Computed values

Task: estimate the r2SCAN result for Ho$_{2}$NiAl$_{8}$ in P4/mmm.
Answer: bulk modulus 94 GPa

Task: estimate the r2SCAN result for MgZr$_{2}$S$_{4}$ in Cmmm.
Answer: bulk modulus 98 GPa

Q: What does r2SCAN+rVV10 give for AgCd2GaTe2S2 in Cm?
A: The bulk modulus is 36 GPa.

Q: What does PBEsol give for Pb$_{7}$ZnZr$_{8}$O$_{24}$ in P1?
A: The bulk modulus is 94 GPa.